Calculated properties

With r2SCAN, of the electrons alone, at long wavelengths, we obtain for orthorhombic antimony sulfide a birefringence of 0.911 and an optical refractive index of 3.272. Measurements on Sb2S3 (Pnma) find a size of the birefringence of 0.61 (stibnite, single crystal, at 610 nm, difference of two measured principal indices) and a refractive index of 4.46 (stibnite, at 589.3 nm, 293 K).
With r2SCAN, of the electrons alone, at long wavelengths, we obtain for SnAgCl3 (#161) a birefringence of 0.096 and an optical refractive index of 2.031.
With r2SCAN, of the electrons alone, at long wavelengths, we obtain for CdSbS3 (P-1) a birefringence of 0.324 and an optical refractive index of 3.120.
With HSE06, of the electrons alone, at long wavelengths, we obtain for LaFrO2 (#194) a birefringence of 0.068 and an optical refractive index of 1.961.
With r2SCAN, of the electrons alone, at long wavelengths, we obtain for NaBe4P3 (P-3m1) a birefringence of 0.312 and an optical refractive index of 2.786.
With r2SCAN, of the electrons alone, at long wavelengths, we obtain for MgLiAs (#216) a birefringence of 0.000 and an optical refractive index of 2.607.
With r2SCAN, of the electrons alone, at long wavelengths, we obtain for LaPb3O4Cl (#107) a birefringence of 0.104 and an optical refractive index of 2.289.
Calculations on RbBiTe2 (R-3m) with r2SCAN, of the electrons alone, at long wavelengths yield a birefringence of 1.118 and an optical refractive index of 3.155.
Calculations on NbBaO2N (#26) with r2SCAN, of the electrons alone yield a birefringence of 0.160 and an optical refractive index of 2.446.
Calculations on LaICl2 (#11) with r2SCAN, of the electrons alone, at long wavelengths yield a birefringence of 0.133 and an optical refractive index of 2.074.
Calculations on BiSrO2I (#63) with HSE06, of the electrons alone, at long wavelengths yield a birefringence of 0.134 and an optical refractive index of 2.080.
Calculations on chalcopyrite ZnGeP2 (I-42d) with r2SCAN, of the electrons alone, at long wavelengths yield a birefringence of 0.038 and an optical refractive index of 3.244. In the lab, it shows a size of the birefringence of 0.0397 (single crystal, long-infrared value) and a refractive index of 3.09 (chalcopyrite).
Calculations on Ac2O6C4 (#12) with r2SCAN, of the electrons alone, at long wavelengths yield a birefringence of 0.283 and an optical refractive index of 1.891.
With r2SCAN, of the electrons alone, at long wavelengths, we obtain for Ba3CaOCl6 (P63mc) a birefringence of 0.015 and an optical refractive index of 1.734.
Calculations on Zn2TeO3Cl2 (#56) with r2SCAN, of the electrons alone, at long wavelengths yield a birefringence of 0.026 and an optical refractive index of 1.831.
Calculations on Cd2HgS3 (#156) with r2SCAN, of the electrons alone, at long wavelengths yield a birefringence of 0.613 and an optical refractive index of 2.518.